{"formula": "Mg2ZrAlB8", "sg": "P6/mmm", "xc": "phonons alone in r2SCAN, at 300 K", "mean free path of electrons at 300 K in r2SCAN, with any correction for spin-orbit coupling [nm]": 31.9, "phonon-limited resistivity at 300 K [μΩ cm]": 7.27}
{"formula": "Nb4TiO5", "sg": "#123", "xc": "r2SCAN meta-GGA", "shear modulus [GPa]": 149, "Young's modulus [GPa]": 373}
{"formula": "NbLiTeSe", "sg": "#186", "xc": "r2SCAN meta-GGA", "shear modulus [GPa]": 39, "Young's modulus [GPa]": 95}
{"formula": "ScSiSe3", "sg": "P-31m", "case": "(0001) surface", "xc": "r2SCAN+rVV10", "ionization energy [eV]": 6.42}
{"formula": "ZnMn2WN4", "sg": "P-42m", "xc": "HSE06 hybrid DFT", "net moment [μB/atom]": 0.00}
{"formula": "BiDy2PrCs4SeS7 (001)", "sg": "#8", "xc": "r2SCAN meta-GGA", "surface energy [J/m2]": 0.41}
{"formula": "ZrHfMgN3", "sg": "#44", "xc": "r2SCAN, for the best-conducting or the mean polarisation", "energy of the lowest plasmon for the best-conducting or the mean polarisation [eV]": 2.23}
{"formula": "TaO5As", "sg": "#9", "xc": "r2SCAN, of the electrons alone, at long wavelengths", "birefringence": 0.234, "refractive index": 1.962}